Computed values

crystal; space group; system; method; remark; result
orthorhombic barium germanate (BaGeO3); P2_12_12_1, orthorhombic; temperature: 300 K; DFT-r2SCAN; -; "cutoff frequency for 50% of the phonon heat transport 38 cm-1; cutoff frequency for 90% of the phonon heat transport 333 cm-1"
orthorhombic potassium pentafluoroantimonate(III) (K2SbF5); Cmcm, orthorhombic; free holes; HSE06 + SOC; The holes are so heavy that they may hop rather than move in bands, which the calculation assumes; "thermoelectric power (TEP) at 600 K with doping of 1e+18 per cubic centimetre 794 uV/K; thermoelectric power (TEP) at 600 K with doping of 1e+19 per cubic centimetre 595 uV/K; thermoelectric power (TEP) at 600 K with doping of 1e+20 per cubic centimetre 397 uV/K; thermoelectric power (TEP) at 600 K with doping of 1e+21 per cubic centimetre 196 uV/K"